Compound & Symmetry & Case & Functional & Outward displacement from the bulk position normal to the vicinal surface [Å] & Average bond length change relative to bulk [%] & Centroid of the occupied d-projected DOS with respect to E$_F$ [eV] \\
\hline
ruthenium monoaluminide & No. 221 & [1-11]-oriented step edge on the (110) face, unreconstructed monatomic step, vicinal (3 2 -1) surface, terrace width 6.1 Å, Ru atom with coordination number 10 (cutoff 3.09 Å) & DFT-PBEsol & -0.02 & -0.9 & -1.96 \\